δ-AuSn, +0.75% uniaxial deformation along [0001] / PBEsol+D3(BJ)+SOC / calculated band gap 0.0 eV; vs observed: unstrained AuSn (B8_1, P63/mmc): band gap 0 eV (a metal, no gap)
XeC2O4F2 (space group C2/m), at 1 GPa / RS-DDH / calculated band gap 7.1 eV
TbTe (space group Fm-3m) / DFT-HSE06 / calculated band gap 0.0 eV
CoCuPt4Ru2 (space group C222) / DFT-HSE06 / calculated band gap 0.0 eV
Bi2LaInO6 (space group R3) / DFT-HSE06 / calculated band gap 4.2 eV
BiHgNaSr (space group F-43m), -1.5% equibiaxial strain in (001) / GLLB-SC / calculated band gap 1.0 eV
ZrTaNbSb (space group I4/mmm) / HISS / calculated band gap 0.0 eV
TaZn7 (space group Fm-3m), +3% uniaxial deformation along [111] / HSEsol / calculated band gap 0.0 eV
4H-zinc sulphide (space group P63mc), [0001], [1-100] shear strain component = +5.4% / GLLB-SC / calculated band gap 3.4 eV; vs observed: unstrained ZnS (4H, P63mc): band gap 3.85 eV
zinc silicon nitride (ZnSiN2) (space group R-3m), fixed ZnCN2 cell / DFT-HSE06 / calculated band gap 0.0 eV
Mn2RuGa (space group P4/mmm) / DFT-PBEsol (remark: not the ground state) / calculated band gap 0.0 eV
ZrNbSi2Bi2 (space group P4mm), -2.4% uniaxial strain along [001] / DFT-HSE06 / calculated band gap 0.0 eV
CaCl6Sn (space group R-3) / WC / calculated band gap 2.8 eV
C2Ge2TiZr3 (space group P3m1) / DFT-PBEsol / calculated band gap 0.0 eV
MoO12W3 (space group Pmm2), -0.5% equibiaxial strain in (010) / HSE06@PBE / calculated band gap 2.0 eV
Al5Co4Ta (space group P4/mmm), +1% biaxial strain parallel to (001), zero out-of-plane strain / HISS / calculated band gap 0.0 eV